DFT results

With DFT (r2SCAN), we obtain for tetragonal Ti₂Ni₉Pd (P4/mmm) a formation energy of -0.26 eV/atom.